{"formula": "unsupported (001) thin film of brookite-phase TiO2 with 6 cation layers", "case": "Miller indices referred to a 9.2 × 5.4 × 5.1 Å cell, 5 H2O adsorbed per 50 Å² surface cell on each side", "xc": "r2SCAN on r2SCAN+rVV10 geometries", "remark": "not checked against measurements; these methods wrongly put other TiO2 phases below rutile", "relative energy (bulk P42/mnm rutile plus free H2O at 0 K taken as zero) [meV per cation]": -144.1, "parent-crystal energy referenced to the bulk P42/mnm rutile phase [meV per cation]": -28.7}